First-principles data

V6CN5 (No. 10); SCAN; density of states within about 0.4 eV of the Fermi level 0.764 states/eV per atom
lanthanum ruthenium silicide (LaRu3Si2) (No. 191), started as P63/m; LDA; density of states within about 0.4 eV of the Fermi level 0.849 states/eV per atom
tantalum aluminum carbide (Ta3AlC2) (No. 194), +2% biaxial strain in the (0001) plane; TPSS; density of states within about 0.4 eV of the Fermi level 0.255 states/eV per atom
Ti2SnMoS8 (C2/m), +1.8% shear strain between [010] and [100]; GFN1-xTB (tight binding); density of states within about 0.4 eV of the Fermi level 0.604 states/eV per atom; energy relative to the unstrained cell 0.527 meV/atom; shear stress 0.495 GPa
TaReSn2S8 (Pmm2); PBE+D3(BJ); density of states within about 0.4 eV of the Fermi level 0.325 states/eV per atom
Co2Ni2SiGe (Pm), +1.5% uniaxial strain along [001], other dimensions held; PBE (remark: doubtful); density of states within about 0.4 eV of the Fermi level 0.801 states/eV per atom
lithium tungsten oxide (Li8WO6) (No. 148), +3% biaxial strain in the (0001) plane; r2SCAN (remark: doubtful); density of states within about 0.4 eV of the Fermi level 0.449 states/eV per atom
lithium chromium niobium oxide (LiCrNbO4) (No. 95); PBEsol; density of states within about 0.4 eV of the Fermi level 0.301 states/eV per atom; spin polarisation near the Fermi level 28.11 %; largest spin moment on one atom 2.554 μB
InCu2LaBa2O7 (No. 25); WC (remark: doubtful); density of states within about 0.4 eV of the Fermi level 0.139 states/eV per atom
Re4STe7 (Cm); LDA; density of states within about 0.4 eV of the Fermi level 0.345 states/eV per atom
Mn-Fe-Ni compound MnFe2Ni9 (No. 164), +1.5% uniaxial strain along [11-20]; PBEsol; density of states within about 0.4 eV of the Fermi level 0.831 states/eV per atom; spin polarisation near the Fermi level -33.84 %; largest spin moment on one atom 3.096 μB; energy relative to the unstrained cell 2.092 meV/atom; uniaxial stress, positive in tension 4.005 GPa
Si3Sb4 (P63/m); PBEsol (remark: doubtful); density of states within about 0.4 eV of the Fermi level 0.283 states/eV per atom
tantalum tin sulfide (Ta3SnS6) (No. 193), +2% biaxial strain in the (11-20) plane; PBEsol; density of states within about 0.4 eV of the Fermi level 0.264 states/eV per atom; energy relative to the unstrained cell 7.370 meV/atom; mean in-plane stress, positive in tension 2.860 GPa
Ga6SbPS4 (C2/m); PBE; density of states within about 0.4 eV of the Fermi level 0.279 states/eV per atom
Pd2TeSeS2 (P21); PBE; density of states within about 0.4 eV of the Fermi level 0.187 states/eV per atom
lithium manganese iron oxide (LiMn3Fe2O8) (No. 160); PBEsol; density of states within about 0.4 eV of the Fermi level 0.528 states/eV per atom; spin polarisation near the Fermi level -94.67 %; largest spin moment on one atom 3.403 μB